First-principles data

a-InGaZnO (In:Ga:Zn = 3:1:1), O atom (bonded to 1 Ga and 2 Zn; 3.08 Å from the defect) at an O vacancy holding one H (charge +1; as H on metal; the missing O was bonded to 2 In and 1 Zn; nearest metals In at 1.9 Å, In at 2.2 Å, Zn at 3.0 Å, Ga at 3.2 Å and In at 3.7 Å) by HSE06 on r²SCAN geometries (remark: such values missed their lab check; a learned potential made the glass; includes a lasting rearrangement of the glass; the sign means little, as η is near 1) → quadrupole coupling C_Q of ¹⁷O -4.29 MHz
elementary step cyclo[C(CHC)CCHCHCH]* + O* -> cyclo[C(CHC)CCCHCH]* + OH* on the Ir(111) surface by optB88-vdW//rev-vdW-DF2 (remark: not checked against measurements) → reaction energy (each species adsorbed separately) 0.57 eV
interstitially incorporated Si in amorphous Ru70Ta30, initially placed in the largest voids and relaxed, averaged over sites by r²SCAN (remark: not checked against measurements; a learned potential made the glass) → solution energy (against bulk Si) -1.31 eV
orthorhombic antipolar HfO2 (space group No. 61, Pbca) containing calcium on 3.12% of its cation sites and charge-balancing oxygen vacancies on 1.56% of its O sites, lattice-matched to the polar phase's (001) plane under -1% biaxial strain, own minimum-energy orientation, cation disorder from a single Hf31CaO63 SQS by LDA (remark: not checked against measurements) → energy relative to the polar Pca21 film -20.9 meV per formula unit
an O vacancy near the interface of amorphous Al2O3 on bixbyite In2O3(001), 4.7 Å into the bixbyite In2O3 from interface 1, total charge +1, reaction: H in the O vacancy → the vacancy + H on a nearby anion by HSE (remark: one path at one site in one model; not checked against measurements) → forward barrier 1.61 eV, reverse barrier 0.91 eV, reaction energy (final less initial state) 0.70 eV
quartz (SiO2) (space group P3221), Au at an interstitial site, M_tot = 1 μ_B at q = +2, M_tot = 0 μ_B at q = +1 by HISS (remark: such values missed their lab check) → vertical emission energy if radiative (electron capture at charge +2) 6.42 eV, vertical photoionization energy (electron release from charge +1) 8.81 eV, vertical emission energy if radiative (hole capture at charge +1) 0.17 eV, vertical photoionization energy (hole release from charge +2) 2.56 eV
YCo2Si2 (space group I4/mmm) by GGA-PBEsol (remark: not checked against measurements) → Fermi surface area summed over both spins 22.2 Å⁻², mean Fermi velocity 4.42 ×10⁵ m/s, density of states at the Fermi level 0.525 states/(eV atom)
bare monoclinic HfO2(-111), surface Hf atom (bonded to 6 O, and to N of the adsorbate; 1.2 Å below the adsorbate-free surface's top heavy atom) beside reacted SiMe3(NHSiMe3) (split into C3H9Si (on O) and C3H10NSi (on Hf)), coverage 0.76 per nm² by HSE06 ΔSCF on r²SCAN+rVV10 geometries (remark: its lab check passed, but had no case like this; other products may be lower; less sure for a transition metal in a compound) → core-level Hf 4f7/2 binding-energy shift (relative to the substrate's own line) -0.33 eV